First-principles data

We ran transition-state theory on optB88-vdW//r2SCAN+rVV10 (no better than guessing on published processes) on the initial uptake of tricarbonyl(trimethylenemethane)ruthenium after the inhibitor butanethiol (100 Pa; a full layer wherever it stays) on pristine Pt(111) compared to a-SiO<sub>2</sub> with a surface OH density of 4.1 per nm² (precursor pressure of 10 Pa) (remark: r2SCAN+rVV10 missed its lab check on sticking probabilities; first steps on ideal surfaces, not a film's selectivity; one patch of a glass that a learned potential made; the reference surface relaxed to a lower form; the slab has a lower form; this approach missed its lab check on selectivity; uptake on Pt(111) may be too low) and found that its decadic logarithm of the uptake rate ratio r(Pt(111))/r(SiO<sub>2</sub>) at 150 °C is -36.6.